Relaxed structures from a DFT study of interstitial C near the interface of SiO2 on 4H-SiC(1-100)

They can include metastable forms and reference structures, such as a clean host or a free molecule. Learned potentials proposed many of the starting structures, and made any amorphous part.

A periodic cell (C81H4O69Si112, charge +1, net moment 1 μB), relaxed in r2SCAN:
266
Lattice="12.3112 0 0 0 10.0772 0 -0.1149 0.7693 25.09" pbc="T T T"
C 4.646 7.196 0.149
Si 4.537 5.286 0.182
C 7.814 7.032 0.224
H 3.079 10.056 0.183
Si 1.5 5.332 0.303
Si 10.693 5.343 0.331
C 1.539 7.218 0.258
Si 7.693 5.158 0.434
C 10.795 7.142 0.607
Si -0.003 2.696 1.138
Si 3.048 2.806 1.135
C 6.07 4.568 1.1
C 12.26 4.595 1.066
Si 3.1 7.79 1.144
Si 6.197 7.778 1.055
Si 6.12 2.683 1.172
C 9.24 4.559 1.227
C 3.049 4.699 1.191
Si 0.043 7.838 1.214
Si 9.235 7.819 1.231
C 3.081 9.658 1.207
C 6.203 9.667 1.168
C 9.217 9.694 1.224
C 12.291 9.696 1.219
Si 9.242 2.708 1.277
Si 4.624 0.217 2.041
C 1.544 2.138 2.032
C 4.574 2.113 2.016
Si 1.542 0.242 2.062
Si 7.69 0.218 2.121
Si 10.77 0.216 2.127
C 7.666 2.114 2.09
C 10.79 2.105 2.095
Si 6.126 5.239 2.927
Si 12.293 5.244 2.926
C 6.183 7.135 2.86
C 3.093 7.165 2.928
Si 9.231 5.244 2.99
Si 3.069 5.277 2.957
C 0.021 7.142 2.967
C 9.229 7.141 2.985
Si 1.537 2.739 3.826
Si 4.598 2.73 3.818
C 1.523 4.627 3.825
C 4.602 4.62 3.826
C 7.672 4.618 3.829
C 10.774 4.621 3.847
Si 1.558 7.78 3.847
Si 4.635 7.776 3.801
Si 7.688 7.763 3.842
C 1.538 9.668 3.834
C 4.629 9.663 3.818
Si 7.681 2.731 3.859
Si 10.781 2.732 3.862
Si 10.783 7.764 3.861
C 10.772 9.65 3.874
C 7.694 9.65 3.867
Si 0.006 0.212 4.744
Si 3.08 0.211 4.718
Si 6.152 0.211 4.732
C 0.005 2.108 4.728
C 3.069 2.107 4.708
C 6.139 2.105 4.708
C 9.232 2.106 4.733
Si 9.234 0.207 4.755
Si 4.613 5.25 5.607
Si 1.526 5.253 5.622
Si 7.685 5.25 5.617
Si 10.774 5.252 5.627
C 1.544 7.147 5.622
C 4.629 7.146 5.585
C 7.693 7.141 5.61
C 10.777 7.142 5.628
Si -0.005 2.73 6.506
Si 3.069 2.728 6.487
Si 6.151 2.727 6.483
Si 9.237 2.729 6.514
C -0.011 4.619 6.517
C 3.074 4.618 6.5
C 6.145 4.614 6.485
C 9.233 4.619 6.5
Si 0 7.767 6.522
Si 3.09 7.766 6.502
Si 6.16 7.768 6.496
Si 9.236 7.767 6.511
C -0.001 9.654 6.512
C 3.078 9.654 6.492
C 6.16 9.655 6.497
C 9.239 9.655 6.518
C 4.614 2.1 7.343
C 1.527 2.1 7.372
C 7.691 2.103 7.373
C 10.777 2.11 7.412
Si 1.537 10.283 7.39
Si 4.619 10.282 7.372
Si 7.698 10.286 7.393
Si 10.777 10.288 7.411
Si -0.02 5.247 8.304
Si 3.08 5.243 8.295
Si 6.149 5.245 8.258
Si 9.234 5.248 8.286
C -0.009 7.139 8.303
C 3.091 7.137 8.284
C 6.171 7.136 8.261
C 9.236 7.141 8.283
Si 1.517 2.716 9.145
Si 4.621 2.725 9.101
Si 7.69 2.727 9.148
C 7.682 4.615 9.122
C 4.628 9.635 9.133
Si 10.777 2.732 9.207
C 1.521 4.606 9.16
C 4.634 4.612 9.181
C 10.752 4.623 9.227
Si 1.542 7.762 9.173
Si 4.65 7.751 9.161
Si 7.702 7.767 9.171
Si 10.757 7.767 9.199
C 1.531 9.648 9.163
C 7.706 9.653 9.162
C 10.777 9.656 9.183
C 3.082 2.067 9.931
C 6.135 2.089 9.984
C 9.222 2.1 10.045
Si 3.093 10.247 10.013
Si 6.156 10.281 10.018
C 0.013 2.11 10.117
Si -0.001 10.283 10.085
Si 9.241 10.293 10.066
Si 1.518 5.249 10.927
Si 7.672 5.251 10.876
C 4.693 7.128 10.944
Si 4.675 5.236 11
Si 10.742 5.272 11.038
C 1.545 7.14 10.951
C 7.707 7.15 10.953
C 10.737 7.164 11.002
Si 3.066 2.716 11.633
Si 6.093 2.691 11.743
Si 9.234 2.702 11.825
C 3.064 4.604 11.762
C 9.143 4.58 11.812
Si 3.139 7.715 11.789
Si -0.01 7.767 11.83
C 3.108 9.586 11.782
C 6.164 9.688 11.788
Si 0.013 2.763 11.934
C 6.229 4.566 11.886
C -0.008 4.654 11.914
Si 6.201 7.814 11.851
Si 9.205 7.831 11.887
C -0.002 9.634 11.87
C 9.244 9.708 11.853
C 4.54 2.104 12.621
Si 1.59 10.23 12.647
C 1.638 2.058 12.658
C 7.628 2.129 12.664
C 10.765 2.098 12.729
Si 4.611 10.29 12.668
Si 7.674 10.338 12.703
Si 10.791 10.303 12.792
O 8.708 4.959 13.186
O 3.318 6.948 13.247
O 12.23 7.082 13.327
Si 3.024 5.356 13.466
O 6.418 7.489 13.478
O 9.014 7.568 13.519
Si 7.163 4.464 13.565
Si 0.117 5.48 13.596
H 10.707 2.484 13.756
O 7.324 2.848 13.916
O 2.141 2.509 13.971
O 1.724 9.626 14.131
H 4.627 9.823 14.072
Si 3.783 2.784 14.156
O 1.595 5.27 14.202
O 7.64 9.714 14.215
Si 7.694 8.083 14.347
O 4.022 4.415 14.351
O 10.861 9.822 14.359
O 11.434 4.906 14.727
O 6.641 5.116 14.923
O 4.208 2.114 15.539
Si 1.787 8.996 15.598
O 2.833 7.763 15.767
O 7.702 7.778 15.941
O 0.285 8.493 15.943
Si 11.242 9.382 15.872
Si 11.314 4.608 16.306
Si 6.077 5.177 16.436
O 5.094 6.468 16.538
O 2.287 10.22 16.541
O 10.95 3.05 16.568
O 10.037 8.603 16.577
O 11.548 0.579 16.798
O 10.059 5.468 16.822
Si 3.972 7.555 16.908
Si 4.133 2.87 16.969
O 5.411 3.832 17.043
O 2.875 3.876 17.129
O 0.38 4.911 17.136
Si 8.607 8.274 17.226
O 4.536 9.073 17.248
O 7.377 5.249 17.357
Si 11.662 1.967 17.539
Si 3.422 10.215 17.693
O 0.874 2.424 17.821
Si 1.458 3.937 17.88
Si 8.855 5.487 17.885
O 4.054 1.604 17.994
O 7.952 9.562 17.995
O 3.196 7.093 18.265
O 8.786 7.067 18.328
O 9.124 4.262 18.943
O 10.981 1.908 19.007
O 2.673 9.634 19.019
O 1.694 4.374 19.419
Si 3.034 8.128 19.504
Si 8 10.144 19.519
O 7.922 1.732 19.577
Si 8.579 3.178 20.044
O 9.402 9.604 20.109
O 4.457 8.283 20.208
O 11.644 8.118 20.41
O 6.824 9.427 20.412
O 1.938 7.54 20.491
Si 11.196 2.081 20.608
O 6.456 6.713 20.572
O 7.522 4.168 20.866
Si 1.119 4.301 20.926
Si 5.863 8.217 20.914
O 0.114 3.03 21.046
Si 10.661 9.257 21.041
O 9.789 2.788 21.064
O 0.284 5.678 21.204
Si 0.513 7.283 21.167
Si 7.421 5.702 21.33
O 11.418 10.682 21.254
O 8.774 6.492 21.702
O 2.385 4.1 21.965
O 10.131 8.605 22.437
O 5.541 8.243 22.504
O 0.572 7.896 22.663
O 6.771 5.588 22.936
Si 9.317 7.348 23
O 2.974 8.94 23.097
H 8.187 4.262 23.516
Si 2.744 4.503 23.493
Si 4.523 8.89 23.587
Si 1.448 8.803 23.662
O 0.817 10.321 23.705
O 5.05 10.452 23.705
C 7.539 5.099 23.808
O 4.113 5.399 23.764
O 10.132 6.164 23.809
O 10.533 0.841 23.944
O 7.702 0.876 23.882
O 1.496 5.467 23.895
O 8.088 8.001 23.894
Si 6.215 1.105 24.561
Si 12.033 1.059 24.586
Si 9.114 1.202 24.644
O 2.864 3.268 24.58
O -0.078 2.685 24.753
O 6.026 2.736 24.751
O 9.123 2.836 24.849

A periodic cell (C81H4O69Si112, charge -1, net moment 1 μB), relaxed in r2SCAN:
266
Lattice="12.3112 0 0 0 10.0772 0 -0.1149 0.7693 25.09" pbc="T T T"
Si 4.542 5.287 0.193
C 7.818 7.031 0.238
C 4.646 7.196 0.163
H 3.075 10.053 0.192
Si 1.487 5.335 0.315
Si 10.709 5.417 0.296
C 1.534 7.216 0.277
Si 7.69 5.138 0.35
C 10.791 7.185 0.481
Si 12.3 2.709 1.137
Si 3.044 2.809 1.147
C 6.065 4.585 1.113
C 12.259 4.605 1.08
Si 3.094 7.787 1.146
Si 6.22 7.769 1.051
Si 6.12 2.703 1.153
C 9.243 4.576 1.202
C 3.043 4.699 1.199
Si 9.296 7.784 1.199
Si 12.278 7.805 1.193
C 3.078 9.658 1.218
C 6.201 9.66 1.181
C 9.221 9.686 1.233
C 12.285 9.687 1.231
Si 9.242 2.734 1.252
Si 4.627 0.22 2.037
C 1.539 2.137 2.039
C 4.575 2.117 2.023
Si 1.529 0.237 2.058
Si 7.699 0.217 2.11
Si 10.763 0.218 2.118
C 7.665 2.119 2.081
C 10.786 2.112 2.097
Si 6.124 5.241 2.908
Si 9.228 5.258 2.95
Si 12.287 5.258 2.913
C 6.18 7.138 2.872
C 3.092 7.167 2.939
Si 3.065 5.279 2.958
C 0.033 7.149 2.983
C 9.218 7.149 2.994
Si 1.533 2.744 3.821
Si 4.596 2.736 3.812
Si 7.68 2.739 3.839
Si 10.777 2.742 3.847
C 1.52 4.631 3.834
C 4.6 4.625 3.834
C 7.672 4.623 3.825
C 10.768 4.628 3.844
Si 1.55 7.778 3.844
Si 4.639 7.777 3.795
Si 7.693 7.762 3.832
Si 10.779 7.759 3.843
C 1.538 9.671 3.842
C 4.627 9.666 3.825
C 7.692 9.655 3.871
C 10.77 9.653 3.877
Si 0.001 0.214 4.734
Si 3.078 0.214 4.711
Si 6.154 0.215 4.722
Si 9.233 0.21 4.743
C 0 2.112 4.731
C 3.067 2.111 4.713
C 6.139 2.109 4.709
C 9.23 2.11 4.732
Si 1.525 5.257 5.615
Si 4.611 5.253 5.6
Si 7.684 5.254 5.599
Si 10.771 5.257 5.61
C 4.628 7.149 5.593
C 7.688 7.145 5.619
C 10.777 7.146 5.632
C 1.548 7.15 5.635
Si -0.008 2.734 6.496
Si 3.068 2.732 6.48
Si 6.151 2.731 6.472
Si 9.235 2.733 6.501
C -0.014 4.623 6.518
C 3.072 4.622 6.507
C 6.145 4.617 6.486
C 9.232 4.622 6.499
Si -0.001 7.769 6.514
Si 3.09 7.768 6.499
Si 6.16 7.77 6.491
Si 9.234 7.768 6.501
C -0.002 9.657 6.514
C 3.078 9.657 6.496
C 6.158 9.658 6.499
C 9.238 9.658 6.519
C 4.614 2.103 7.344
C 1.525 2.103 7.374
C 7.69 2.106 7.373
C 10.775 2.113 7.412
Si 1.535 10.286 7.382
Si 4.619 10.285 7.365
Si 7.698 10.288 7.384
Si 10.775 10.29 7.402
Si 6.149 5.248 8.249
Si -0.022 5.249 8.294
Si 3.079 5.246 8.289
Si 9.233 5.251 8.275
C -0.009 7.142 8.307
C 3.091 7.14 8.292
C 6.17 7.139 8.266
C 9.236 7.144 8.285
Si 1.516 2.719 9.138
Si 4.621 2.727 9.094
Si 7.689 2.73 9.139
C 7.681 4.617 9.122
C 4.628 9.638 9.134
Si 10.775 2.734 9.197
C 1.519 4.609 9.162
C 4.635 4.615 9.183
C 10.751 4.625 9.228
Si 1.541 7.764 9.168
Si 4.651 7.754 9.159
Si 7.702 7.769 9.166
Si 10.756 7.769 9.193
C 1.53 9.65 9.165
C 7.705 9.655 9.163
C 10.777 9.658 9.184
C 3.081 2.07 9.931
C 6.135 2.091 9.983
C 9.221 2.102 10.044
Si 3.092 10.249 10.007
Si 6.156 10.284 10.012
C 0.012 2.111 10.117
Si -0.001 10.285 10.079
Si 9.241 10.295 10.059
Si 1.517 5.251 10.921
Si 7.673 5.253 10.87
C 4.694 7.131 10.948
Si 4.675 5.238 10.993
Si 10.742 5.273 11.031
C 1.545 7.142 10.954
C 7.707 7.152 10.955
C 10.736 7.165 11.004
Si 3.066 2.718 11.629
Si 6.093 2.694 11.737
Si 9.233 2.704 11.818
C 3.064 4.606 11.76
C 9.143 4.582 11.81
Si 3.139 7.717 11.786
Si -0.01 7.767 11.828
C 3.108 9.588 11.782
C 6.164 9.691 11.787
Si 0.013 2.764 11.928
C 6.229 4.568 11.886
C -0.009 4.654 11.914
Si 6.202 7.816 11.85
Si 9.205 7.833 11.883
C -0.001 9.634 11.87
C 9.244 9.71 11.851
C 4.54 2.107 12.62
Si 1.59 10.23 12.646
C 1.638 2.059 12.656
C 7.628 2.131 12.661
C 10.765 2.099 12.727
Si 4.612 10.293 12.664
Si 7.676 10.341 12.697
Si 10.791 10.303 12.787
O 8.709 4.96 13.186
O 3.318 6.951 13.247
O 12.229 7.082 13.327
Si 3.024 5.359 13.46
O 6.42 7.497 13.481
O 9.015 7.572 13.518
Si 7.162 4.466 13.561
Si 0.116 5.479 13.595
H 10.707 2.484 13.754
O 7.326 2.85 13.915
O 2.141 2.51 13.971
O 1.727 9.629 14.132
H 4.628 9.829 14.069
Si 3.782 2.788 14.154
O 1.596 5.273 14.198
O 7.643 9.72 14.213
O 4.02 4.418 14.348
Si 7.698 8.089 14.35
O 10.863 9.817 14.352
O 11.443 4.902 14.732
O 6.636 5.117 14.916
O 4.208 2.121 15.538
Si 1.792 8.996 15.6
O 2.839 7.763 15.766
O 7.708 7.785 15.941
O 0.288 8.492 15.938
Si 11.245 9.384 15.868
Si 11.322 4.61 16.317
Si 6.09 5.181 16.439
O 5.101 6.469 16.533
O 2.294 10.219 16.542
O 10.959 3.053 16.574
O 10.037 8.615 16.575
O 11.567 0.591 16.771
O 10.073 5.481 16.819
Si 3.98 7.556 16.912
Si 4.14 2.874 16.972
O 5.421 3.833 17.035
O 2.886 3.883 17.138
O 0.393 4.912 17.139
Si 8.61 8.278 17.238
O 4.544 9.076 17.233
O 7.399 5.25 17.338
Si 11.673 1.966 17.544
Si 3.43 10.21 17.697
O 0.89 2.422 17.8
Si 1.466 3.935 17.893
Si 8.871 5.481 17.897
O 4.061 1.603 17.988
O 7.947 9.562 17.995
O 3.204 7.096 18.262
O 8.8 7.065 18.321
O 9.16 4.229 18.903
O 11.008 1.882 19.006
O 2.683 9.626 19.017
O 1.7 4.355 19.43
Si 3.051 8.121 19.52
Si 8.003 10.145 19.532
O 7.929 1.732 19.565
Si 8.57 3.194 20.047
O 9.414 9.6 20.084
O 4.48 8.284 20.191
O 11.658 8.12 20.396
O 6.823 9.432 20.412
O 1.941 7.526 20.479
Si 11.19 2.059 20.618
O 6.48 6.716 20.562
O 7.524 4.192 20.803
Si 1.111 4.292 20.943
Si 5.885 8.193 20.926
O 9.79 2.78 21.046
O 0.113 3.015 21.038
Si 10.644 9.226 21.058
O 0.285 5.675 21.186
Si 0.512 7.283 21.171
O 11.405 10.662 21.256
Si 7.375 5.69 21.441
O 8.756 6.477 21.735
O 2.371 4.094 21.98
O 10.111 8.558 22.418
O 5.524 8.245 22.501
O 0.588 7.896 22.655
O 6.627 5.464 22.881
Si 9.347 7.277 23.059
O 2.965 8.935 23.112
H 8.276 4.334 23.499
Si 2.724 4.508 23.515
Si 4.517 8.879 23.601
Si 1.436 8.795 23.687
O 0.814 10.318 23.713
O 5.044 10.439 23.715
C 7.555 5.083 23.81
O 4.067 5.421 23.78
O 10.247 6.084 23.757
O 10.53 0.847 23.93
O 7.695 0.871 23.896
O 1.462 5.454 23.907
O 8.097 7.984 23.908
Si 12.018 1.044 24.598
Si 6.208 1.095 24.574
O 2.853 3.267 24.592
Si 9.115 1.186 24.654
O -0.076 2.674 24.764
O 5.971 2.706 24.766
O 9.142 2.814 24.856

A periodic cell (C81H4O69Si112, charge -2), relaxed in r2SCAN:
266
Lattice="12.3112 0 0 0 10.0772 0 -0.1149 0.7693 25.09" pbc="T T T"
Si 4.564 5.296 0.169
C 4.658 7.21 0.159
H 3.088 10.068 0.195
Si 7.719 5.208 0.325
Si 1.504 5.351 0.32
Si 10.753 5.443 0.257
C 7.814 7.105 0.262
C 1.547 7.231 0.279
C 10.811 7.196 0.54
Si 0.007 2.729 1.136
Si 6.14 2.726 1.141
C 6.094 4.601 1.08
C 12.287 4.621 1.091
Si 3.109 7.8 1.138
Si 6.233 7.794 1.057
Si 3.061 2.828 1.152
Si 9.257 2.772 1.232
C 9.271 4.613 1.19
C 3.067 4.716 1.196
Si 9.303 7.807 1.202
Si 12.294 7.822 1.204
C 3.094 9.673 1.221
C 6.208 9.687 1.183
C 9.236 9.711 1.235
C 12.303 9.706 1.238
Si 4.642 0.242 2.034
C 4.593 2.138 2.024
C 1.556 2.152 2.046
Si 7.713 0.24 2.103
Si 10.775 0.24 2.112
Si 1.545 0.253 2.058
C 7.682 2.143 2.075
C 10.799 2.136 2.093
Si -0.007 5.277 2.908
Si 6.146 5.257 2.883
Si 9.253 5.284 2.931
C 3.109 7.182 2.941
C 6.189 7.156 2.878
Si 3.085 5.295 2.952
C 0.059 7.166 3
C 9.235 7.17 3.01
Si 1.549 2.76 3.82
Si 4.614 2.753 3.807
Si 7.697 2.759 3.828
Si 10.791 2.762 3.84
C 1.54 4.646 3.837
C 4.622 4.641 3.828
C 7.691 4.642 3.815
C 10.786 4.646 3.845
Si 1.571 7.793 3.849
Si 4.654 7.792 3.793
Si 7.707 7.778 3.83
Si 10.796 7.775 3.839
C 1.555 9.686 3.848
C 4.641 9.682 3.827
C 7.705 9.672 3.87
C 10.786 9.671 3.878
Si 0.015 0.229 4.73
Si 3.095 0.229 4.709
Si 6.169 0.231 4.717
Si 9.248 0.226 4.737
C 0.015 2.127 4.732
C 3.085 2.126 4.715
C 6.157 2.125 4.708
C 9.245 2.126 4.73
Si 1.542 5.27 5.613
Si 4.628 5.266 5.593
Si 7.699 5.269 5.588
Si 10.786 5.272 5.605
C 1.566 7.163 5.644
C 4.64 7.162 5.597
C 7.7 7.16 5.623
C 10.793 7.16 5.637
Si 0.006 2.747 6.493
Si 3.083 2.744 6.477
Si 6.166 2.743 6.467
Si 9.248 2.746 6.495
C 0.001 4.635 6.52
C 3.089 4.633 6.508
C 6.161 4.629 6.484
C 9.245 4.635 6.498
Si 0.013 7.78 6.513
Si 3.105 7.779 6.502
Si 6.173 7.782 6.489
Si 9.248 7.78 6.497
C 0.012 9.669 6.516
C 3.092 9.669 6.5
C 6.171 9.671 6.5
C 9.251 9.67 6.518
C 4.629 2.114 7.346
C 1.539 2.114 7.375
C 7.704 2.116 7.373
C 10.788 2.123 7.412
Si 1.548 10.296 7.381
Si 4.633 10.296 7.363
Si 7.711 10.299 7.38
Si 10.788 10.3 7.398
Si 6.162 5.256 8.246
Si -0.009 5.258 8.293
Si 3.092 5.254 8.288
Si 9.244 5.26 8.271
C 3.103 7.149 8.298
C 6.181 7.148 8.268
C 0.003 7.15 8.31
C 9.247 7.153 8.285
Si 1.528 2.725 9.137
Si 4.633 2.735 9.093
Si 7.7 2.737 9.137
C 7.693 4.625 9.123
C 4.64 9.646 9.135
Si 10.786 2.741 9.194
C 1.531 4.616 9.165
C 4.647 4.622 9.185
C 10.761 4.632 9.229
Si 1.552 7.77 9.171
Si 4.662 7.761 9.159
Si 7.713 7.776 9.162
Si 10.768 7.775 9.191
C 1.542 9.657 9.167
C 7.717 9.663 9.162
C 10.788 9.665 9.184
C 3.094 2.076 9.934
C 6.146 2.098 9.986
C 9.232 2.109 10.045
Si 3.104 10.255 10.007
Si 6.167 10.29 10.011
C 0.023 2.116 10.116
Si 0.009 10.288 10.079
Si 9.252 10.301 10.057
Si 1.525 5.254 10.924
Si 7.681 5.257 10.87
C 4.702 7.135 10.948
Si 4.684 5.241 10.993
Si 10.749 5.276 11.032
C 1.553 7.145 10.96
C 7.716 7.156 10.952
C 10.745 7.168 11.002
Si 3.075 2.72 11.632
Si 6.101 2.696 11.74
Si 9.242 2.707 11.819
C 3.073 4.609 11.764
C 9.149 4.585 11.816
Si 3.149 7.72 11.787
Si -0.005 7.765 11.834
Si 6.211 7.819 11.845
C 3.119 9.592 11.782
C 6.173 9.694 11.786
C 9.253 9.713 11.849
Si 0.02 2.764 11.925
C 6.238 4.57 11.888
C -0.002 4.654 11.917
Si 9.214 7.836 11.878
C 0.007 9.634 11.871
C 4.548 2.11 12.63
Si 1.598 10.229 12.645
C 1.644 2.059 12.655
C 7.637 2.13 12.662
C 10.773 2.099 12.727
Si 4.621 10.295 12.666
Si 7.685 10.339 12.698
Si 10.8 10.303 12.787
O 8.712 4.959 13.194
O 3.329 6.953 13.248
O 12.221 7.071 13.331
Si 3.03 5.361 13.464
O 6.426 7.49 13.472
O 9.023 7.569 13.509
Si 7.165 4.464 13.566
Si 0.116 5.469 13.604
H 10.719 2.484 13.754
O 7.334 2.847 13.917
O 2.14 2.511 13.97
O 1.737 9.618 14.126
H 4.639 9.827 14.069
Si 3.78 2.787 14.165
O 1.601 5.28 14.199
O 7.65 9.71 14.21
Si 7.704 8.078 14.344
O 4.016 4.417 14.357
O 10.871 9.815 14.351
O 11.458 4.865 14.742
O 6.62 5.102 14.92
O 4.182 2.117 15.554
Si 1.796 8.983 15.595
O 2.843 7.751 15.764
O 7.702 7.75 15.924
O 0.292 8.475 15.923
Si 11.24 9.357 15.866
Si 11.313 4.562 16.329
Si 6.078 5.16 16.448
O 5.09 6.449 16.542
O 10.032 8.564 16.54
O 2.299 10.206 16.532
O 10.947 3.006 16.592
O 11.545 0.548 16.789
O 10.057 5.432 16.81
Si 3.966 7.531 16.928
Si 4.119 2.852 17
O 5.398 3.815 17.04
O 2.865 3.851 17.201
O 0.378 4.865 17.158
Si 8.608 8.238 17.225
O 7.39 5.218 17.336
O 4.53 9.048 17.261
Si 11.646 1.916 17.58
Si 3.41 10.178 17.715
O 0.867 2.37 17.816
Si 1.431 3.886 17.939
Si 8.864 5.437 17.905
O 4.05 1.569 18.002
O 7.937 9.524 17.955
O 8.8 7.027 18.302
O 3.172 7.061 18.259
O 9.145 4.172 18.889
O 10.986 1.813 19.037
O 2.624 9.586 19.003
O 7.872 1.679 19.515
O 1.614 4.289 19.482
Si 2.961 8.074 19.524
Si 7.938 10.091 19.506
Si 8.495 3.144 20.021
O 9.312 9.528 20.103
O 4.351 8.242 20.26
O 6.702 9.393 20.316
O 1.808 7.461 20.411
O 11.553 8.056 20.435
O 6.37 6.672 20.481
Si 11.1 1.967 20.666
O 7.397 4.133 20.697
Si 5.81 8.145 20.895
O 9.698 2.72 21.037
Si 1.022 4.226 21
O 0.028 2.937 21.094
Si 10.487 9.1 21.143
O 0.219 5.618 21.244
Si 0.416 7.235 21.196
Si 7.319 5.653 21.346
O 11.258 10.567 21.308
O 8.742 6.416 21.48
O 2.309 4.04 22.01
O 9.94 8.369 22.436
O 5.526 8.247 22.486
O 0.595 7.899 22.65
O 6.698 5.515 22.836
Si 9.112 6.981 23.065
O 2.973 8.942 23.112
Si 2.717 4.504 23.519
H 8.402 4.566 23.603
Si 4.532 8.887 23.591
C 7.882 5.521 23.689
O 10.423 6.104 23.726
Si 1.439 8.799 23.679
O 0.826 10.327 23.713
O 5.057 10.449 23.712
O 4.064 5.42 23.763
O 7.701 0.911 23.891
O 10.544 0.858 23.937
O 1.471 5.465 23.914
O 8.131 8.149 23.985
Si 6.219 1.116 24.567
Si 12.031 1.052 24.6
Si 9.124 1.2 24.648
O 2.861 3.271 24.605
O -0.056 2.683 24.77
O 5.982 2.729 24.76
O 9.154 2.83 24.85
